Calculated properties

At the LAK level, Zn2SSe (P-4m2) (+0.8% biaxial strain in the (001) plane) shows an energy relative to the unstrained cell of 0.513 meV/atom and a mean in-plane stress, positive in tension of 0.374 GPa.
According to DFT-PBEsol, CaAu2AgZn2 (#164) (-1% equibiaxial strain in (0001)) (remark: doubtful) has an energy relative to the unstrained cell of 1.667 meV/atom.
According to GFN1-xTB (tight binding), W (Im-3m) (+2.25% uniaxial strain along [110]) has an energy relative to the unstrained cell of 9.423 meV/atom and a uniaxial stress, positive in tension of 7.516 GPa.
At the SevenNet-l3i5 (machine-learned potential) level, SnGe4Se4Te (#160) (-1.5% equibiaxial strain in (0001)) shows an energy relative to the unstrained cell of 2.224 meV/atom and a mean in-plane stress, positive in tension of -0.919 GPa.
At the optB88-vdW level, Fe4HfSi3 (P4/mmm) (-3% biaxial strain in the (001) plane) shows an energy relative to the unstrained cell of 26.58 meV/atom and a mean in-plane stress, positive in tension of -11.50 GPa.
At the DFT-r2SCAN level, CdB2PbO6 (#148) (+2.4% equibiaxial strain in (10-10)) shows an energy relative to the unstrained cell of 7.812 meV/atom and a mean in-plane stress, positive in tension of 4.502 GPa.
At the vdW-DF level, RuIn3 (#136) (+0.8% axial strain in the [110] direction) shows an energy relative to the unstrained cell of 0.493 meV/atom and a uniaxial stress, positive in tension of 0.812 GPa.
At the PET-OMAD-S (machine-learned potential) level, rock-salt TaC (+1.5% axial strain in the [110] direction) shows an energy relative to the unstrained cell of 2.351 meV/atom and a uniaxial stress, positive in tension of 4.820 GPa.